LAK gives lanthanum on hafnium's site in a stack of monoclinic HfO<sub>2</sub>(010) sandwiched between TiN(001) electrodes with 3.7 more oxygen atoms per nm² (7-fold O-coordinated site in m-HfO<sub>2</sub>, 10.8 Å from the electrode's outermost plane at interface 2, 9.4×10¹³ cm⁻²) (remark: one site in one model) a charge state of the defect when the electrode sets the Fermi level of -1 e, a number of electrons the electrode gains from the defect, from Bader analysis of -0.43 and a q<sub>B</sub>(La), the net Bader charge of 2.17 e.